We ran r2SCAN+U on MnSiO3 clinopyroxene (remark: not an altermagnet) and found that its degree of spin polarisation of a current flowing in the best direction is 0.00 %, its maximum altermagnetic spin splitting is 0.00 eV and its mean altermagnetic band splitting is 0.000 eV.
We ran r2SCAN meta-GGA on RuTiO4 [P2/c, no. 13] and found that its calculated energy gap is 0.11 eV.
When YSr2F7 [I4, no. 79] is calculated with r2SCAN meta-GGA, the E_form is -4.36 eV atom⁻¹.
We ran r2SCAN meta-GGA on V2CN4 [C2/m, no. 12] and found that its largest local moment is 0.68 Bohr magnetons, its saturation magnetization is 0.00 T and its energy by which FM order is favored over the best competing order is -25 meV per magnetic atom.
We ran r2SCAN meta-GGA on B2 CoFe and found that its largest local moment is 3.09 Bohr magnetons, its saturation magnetization is 2.46 T, its absolute DOS spin polarization at EF is 18 % and its energy by which FM order is favored over the best competing order is 339 meV per magnetic atom. In the lab, it shows an ordered moment of 2.9 μB (for Fe) and a saturation magnetisation of 2.433 T (wairauite).
We ran r2SCAN+rVV10 on MoLa3As5 [P4bm, no. 100] and found that its mean atomic volume is 25.0 Å^3/atom.
When NiCu3O6 [C2/m, no. 12] is calculated with r2SCAN+U, the largest local moment is 0.94 Bohr magnetons and the saturation magnetization is 0.00 T.
When MoSn2O4 [P2_1/c, no. 14] is calculated with HSE06+D3, the calculated density is 6.32 g/cm^3.